Computed values

* cubic ruthenium monosilicide (#221), free-standing 2.27 nm thick (110) film, 11 atomic layers: RPBE on rescaled r2SCAN geometries (remark: not checked against measurements) excess energy with respect to bulk at 0 K 0.099 eV per atom, excess energy per unit nominal surface area at 0 K 1.42 J m⁻²